Calculated properties

(101) surface of α-cristobalite SiO<sub>2</sub> with 4.9 Q³ silanols/nm², band of the Zr-O stretch of OH bonded to Zr (mixed with the motion of the slab's own bonds; one mode per cell) at the reacting site after the step Zr-O-H* + HfCl4 → Zr-O-HfCl3* + HCl (earlier: ZrCl4 binds at O-H and loses Cl as HCl, then H2O replaces the grafted group's Cl with OH, releasing HCl (three times)), 1.6 nm² cell; rev-vdW-DF2 (remark: such values missed their lab check in r2SCAN+rVV10; the product may have lower forms; less sure, as it couples to atoms that were held); harmonic vibrational wavenumber ν̃: 630 1/cm